As2BrCa4H (space group R-3m, rhombohedral) / rMS-RPBEl / average volume per atom 27.3 Å3/atom
Ca2TaO4 (space group I4/mmm) / r²SCAN / average volume per atom 13.5 Å3/atom
BiLuO6Sr2 (space group C2/m, monoclinic) / PBEsol / average volume per atom 14.5 Å3/atom
In6SSe5 (space group P3m1, trigonal) / r2SCAN+D3(BJ) / average volume per atom 29.0 Å3/atom
HoAl2 (space group Fd-3m) / PET-OMat-S (machine-learned potential) (remark: not the ground state) / average volume per atom 20.1 Å3/atom
BeCd3Te4 (space group I-42m, tetragonal) / r²SCAN / average volume per atom 31.6 Å3/atom
ScNbRuIn (space group P4mm), +1.6% uniaxial strain along [100] / PET-OMat-S (machine-learned potential) / average volume per atom 19.1 Å3/atom
CoCuNi (space group P3m1, trigonal), at p = 8 GPa / rSCAN / average volume per atom 10.5 Å3/atom